compound  system  functional  remark  result
carbon-doped oxide (SiCOH) with one CH3 for every three Si (amorphous Si30C10O55H30 model)  one Cl2 molecule, static, min.-energy site, 1 cell, d(center–nearest atom) = 2.6 Å in pristine glass, min. contact d(Cl···H) = 2.91 Å  r2SCAN+rVV10  the glass is a bond-switching model  highest harmonic vibrational wavenumber of the guest in the rigid glass 540 1/cm; harmonic wavenumber ν̃ of the 2nd highest guest mode in a rigid glass matrix 90 1/cm; 3rd largest harmonic wavenumber of the guest species with the host immobilized 70 1/cm; harmonic vibrational frequency of the guest's 4th highest mode with the glass atoms frozen 60 1/cm; harmonic vibrational frequency of the guest's 5th highest mode with the glass atoms frozen 40 1/cm; harmonic vibrational frequency of the guest's 6th highest mode with the glass atoms frozen 30 1/cm
amorphous silicon oxycarbide with 9% C and no H (modelled as Si42C10O64)  one CH4 molecule, at one cell's bottleneck, in a ring of 8 Si, 2 C and 6 O atoms, centred 1.42 Å from the nearest atom of the undisturbed glass, closest contact H to O 2.03 Å, at the transition state  r2SCAN+rVV10  the glass is a bond-switching model  harmonic vibrational frequency of the guest's 13th highest mode with the glass atoms frozen 370 1/cm; harmonic vibrational frequency of the guest's 14th highest mode with the glass atoms frozen 300 1/cm
low-density a-SiO2  one N2 molecule, transition state at a single cell's bottleneck: centre to nearest atom of the empty glass 2.59 Å, ring composition 9 Si and 9 O, shortest guest–glass separation N···O 2.79 Å  r2SCAN+rVV10  the glass is a bond-switching model; one of the path's saddles is unconfirmed, so the barrier may be too low  highest harmonic vibrational wavenumber of the guest in the rigid glass 2500 1/cm; harmonic wavenumber ν̃ of the 2nd highest guest mode in a rigid glass matrix 190 1/cm; 3rd largest harmonic wavenumber of the guest species with the host immobilized 160 1/cm; harmonic vibrational frequency of the guest's 4th highest mode with the glass atoms frozen 60 1/cm; harmonic vibrational frequency of the guest's 5th highest mode with the glass atoms frozen 30 1/cm